Within DFT-r2SCAN, an O atom (bonded to 2 In and 1 Zn; to 3 In and 1 Zn without the defect; 3.68 Å from the defect) at interstitial H (charge +1; as a hydroxyl; nearest metals Zn at 2.5 Å, Zn at 2.5 Å, In at 2.7 Å, In at 2.7 Å and In at 2.8 Å) in amorphous indium zinc oxide with an atomic In:Zn ratio of 5:1 (remark: not checked against measurements; a learned potential made the glass; without the cell's charged background, about 0.2 eV higher per unit of positive charge; with the core hole its sign may differ) is found to have an initial-state oxygen 1s core-electron binding energy minus its mean value in the film without defects of -0.05 eV and an initial-state oxygen 1s core-electron binding energy minus that of the same atom without the defect of -0.03 eV.

Within r2SCAN on HSE06 geometries, a Nb-on-Zr substitution neighboring the O self-interstitial in m-zirconia (charge 0, spin 1/2, about C1 symmetry, nucleus: O with 1 O at 2.03 Å and 3 Zr at 2.10 to 2.21 Å, 2.03 Å from the atom with the most spin) (remark: this charge is never the stable one; in a test radical the isotropic part was over 25% off the all-electron value) is found to have an isotropic ¹⁷O HFCC of -70.3 MHz and a ¹⁷O anisotropic HFCC A_aniso (A∥ = A_iso + 2A_aniso) of -66.3 MHz.

Within harmonic transition-state theory on rev-vdW-DF2, the reaction CH3CH2OH* → CH2CH2OH* + H* on Mo(110) precovered with 1.1 PhMe per nm² (1.75 nm² cell) (remark: this method missed its lab check on clean surfaces' barriers; any barrier to entering the layer is left out) is found to have a log₁₀ of the reaction probability per gas-surface collision at 300 °C, without blocking by the layer of -2.7.

The metal atom (of those within 4 Å) whose 1s level changes most at an O vacancy (charge +2) in amorphous In-Ga-Zn oxide (In:Ga:Zn = 1:3:2) was studied in DFT-r2SCAN (remark: such values missed their lab check; a learned potential made the glass; some sites include a lasting rearrangement of the glass), where its absolute ⁷¹Ga C_Q (mean of 14 sites where that metal is Ga) equals 28.4 MHz, its absolute ⁷¹Ga C_Q (lowest of 14 sites where that metal is Ga) equals 7.4 MHz, its highest gallium-71 quadrupolar coupling magnitude C_Q across 14 sites where the atom is gallium equals 63.5 MHz and its ⁷¹Ga NMR C_Q magnitude spread (1σ, 14 sites where that atom is Ga) equals 15.2 MHz.

Within LAK on r2SCAN geometries, In2O3:Si (Ia-3, [Si] = 4.8×10²⁰ cm⁻³, 1.56% of In sites) (dopants: neutral and periodic, site neighbors: 6 O, lattice: undoped r2SCAN, site symmetry: -3, SOC: off) (remark: the same calculation in HSE06 missed its lab check; another form is close in energy, and other methods may prefer it) is found to have an E_F − E_V of 2.682 eV, an increase in the optical gap ΔE_g,opt of 0.774 eV, an optical (conductivity) effective mass of electrons of 0.336 mₑ and a bare plasma energy of 1.40 eV.

A Ta-on-Hf substitution neighboring the O self-interstitial in ordered Hf0.5Zr0.5O2 (Pc, monoclinic) (polar orthorhombic phase, Hf and Zr in alternate (001) planes, charge -2, spin 1/2, about C1 symmetry, nucleus: Zr with 7 O at 2.03 to 2.30 Å, 3.42 Å from the atom with the most spin) was studied in DFT-HSE06 (remark: hardly checked against measurements for such a metal; the isotropic part lacks core polarization), where its ⁹¹Zr anisotropic hyperfine coupling constant b (A∥ = a + 2b) equals 0.42 MHz.

Zn in an interstitial position in cubic ordered Mg0.75Cd0.25Te (P-43m, cubic) (ordered alloy) was studied in DFT-HSE06 (remark: a lower state may be missing; spin-orbit coupling matters here, and is left out; the host's gap may be too narrow; this method missed its lab check), where its (0/2+) transition level above the valence band equals 1.67 eV and its (0/2+) transition level below the conduction band equals 1.08 eV.

A Na-on-Al substitution in sapphire (alumina) (charge +1, spin 3/2, about C3 symmetry, nucleus: Al with 6 O at 1.78 to 2.03 Å, 1.96 Å from the atom with the most spin, mean of 3 alike) was studied in DFT-HSE06 (remark: the ground state is unsure; the isotropic part lacks core polarization), where its isotropic hyperfine parameter a for ²⁷Al equals -5.31 MHz and its ²⁷Al dipolar hyperfine coupling b (A_∥ = a_iso + 2b) equals 0.31 MHz.

La on Hf's site next to P on Si's site in HfSiO4 (I41/amd) (charge -1, spin 1/2, about C1 symmetry, nucleus: Si with 4 O at 1.62 to 1.63 Å, 3.29 Å from the atom with the most spin) was studied in DD-PBE0 on HSE06 geometries (remark: this charge is never the stable one; the isotropic part lacks core polarization), where its Si-29 contact hyperfine constant equals 2.44 MHz and its ²⁹Si anisotropic hyperfine parameter b (with A∥ = a + 2b) equals -0.66 MHz.

Within HISS + transition-state theory with a kT/h prefactor, near-interface Ge dangling bond (back bonds: 2 Ge, 1 O) in HfO2 on Ge(001) (0.4 Å into the Ge from interface 2, the lower (001) face of Ge against HfO2, total charge +1, reaction: Ge-H → bare Ge + H in a nearby bond) (remark: one path at one site in one model; a route with other bond changes is lower; more than one step, with one saddle converged; a carrier stays in the bands, so the reacting atoms have another charge; not checked against measurements) is found to have a log10(k_forward [s⁻¹]), ZPE included, at 125 °C of -11.6, a log10(k_forward [s⁻¹]), ZPE included, at 400 °C of -1.3, a log10 of the reverse-reaction rate per second with zero-point vibrational energy correction, 125 °C of 5.9 and a log10 of the reverse-reaction rate per second with zero-point vibrational energy correction, 400 °C of 9.0.

A Zn atom (neighbours O at 1.92, 2.00 and 2.12 Å; H at 1.63 Å; nearest metal Ga at 2.93 Å; 1.64 Å from the defect) at an O vacancy with one H 3.8 Å away (charge -1; as H on metal; the missing O was bonded to 1 In, 1 Ga and 2 Zn; the metals nearest to the vacant site are Zn at 1.6 Å, In at 1.6 Å, Zn at 2.1 Å, Zn at 2.4 Å and Ga at 2.9 Å) in In-Ga-Zn oxide (amorphous, 1:1:4 metal atomic ratio) was studied in LAK ΔSCF on r2SCAN geometries (remark: not checked against measurements; a learned potential made the glass; it may ionize in a larger cell; metals trap two of the electrons, and in HSE06 such forms are almost never as stable as charge +1; without the cell's charged background, about 0.2 eV higher per unit of positive charge), where its Zn 2p BE shift vs. mean Zn BE of the defect-free film equals 0.62 eV.

polar orthorhombic (Pca21) ZrO2 with La on 12.5% of the cation sites and Mo on 6.25% of the cation sites (stress-free, one quasi-random Zr26La4Mo2O64 cell) was studied in HSE06 on r2SCAN+rVV10 geometries (remark: not checked against measurements), where its theoretical band-gap energy (counting any defect levels) equals 3.2 eV.

The reaction Ga(dmae)* + Hdmae(g) → Ga(dmae)2* + H* (on O) (dmae = 2-dimethylaminoethoxide) at a top Ga atom (originally bonded to 3 O) on clean β-Ga2O3(010) (surface unit cell of 1.37 nm²) was studied in RPBE//r2SCAN+rVV10 (remark: not checked against measurements; the surface is metastable, as it has a lower form), where its ΔE_uptake of the ligand equals -0.92 eV.

wz-ZnO with In and compensating vacancies on 8.33% and 4.17% of the cation lattice sites, respectively (fully relaxed, single Zn42In4O48 SQS) was studied in r2SCAN+rVV10, where its mass density ρ equals 5.763 g/cm^3, its effective polar-mode frequency perpendicular to the c-axis equals 394 1/cm and its effective polar phonon frequency along c equals 313 1/cm.

Interstitial Ru in TiSi2 (Cmcm) was studied in PBEsol on r2SCAN geometries (remark: not checked against measurements), where its E_sol(Ru) vs. bulk Ru equals 1.16 eV.

a single Rh adatom at an A step (with a square microfacet) of Ni(111) was studied in transition-state theory on RPBE (remark: the same calculation in r2SCAN+rVV10 missed its lab check on barriers), where its downhill hop rate across the step edge, per path, 25 °C equals 4.1 s⁻¹, its downhill hop rate across the step edge, per path, 100 °C equals 930 s⁻¹, its downhill hop rate across the step edge, per path, 250 °C equals 450000 s⁻¹ and its downhill hop rate across the step edge, per path, 400 °C equals 1.4e+07 s⁻¹.